Simulation summary

r2SCAN on HSE06 geometries gives F on O's site next to Zr on Al's site in α-Al2O3 (R-3c) (charge +1, spin 1/2, about C1 symmetry, nucleus: Al with 6 O at 1.83 to 1.98 Å, 3.56 Å from the atom with the most spin) (remark: the isotropic part lacks core polarization) an isotropic ²⁷Al hyperfine coupling a of 14.4 MHz and an axial ²⁷Al hyperfine coupling b (A∥ = a + 2b) of 0.97 MHz.